formula, space group, theory, heat of formation [eV per atom]
SrCd11Zn4Se16 (strontium cadmium zinc selenide), "I-42m, no. 121", r²SCAN+rVV10, -0.81
hafnium tungstate, "P2/c, no. 13", hybrid DFT (HSE06), -2.48
(H3O)4HfTaF12, "P-1, no. 2", r²SCAN+rVV10, -2.12
Ni2ZnGe2 (nickel zinc germanide), "P-3m1, no. 164", DFT (r2SCAN), -0.20